DFT results

| compound | symmetry | method | remark | energy of mixing from AuCd and AuZn in the R-3m structure [meV/atom] |
|---|---|---|---|---|
| rhombohedral Au4Cd3Zn | R-3m | PBE | doubtful: it includes the strain energy of another functional's geometry | 17.49 |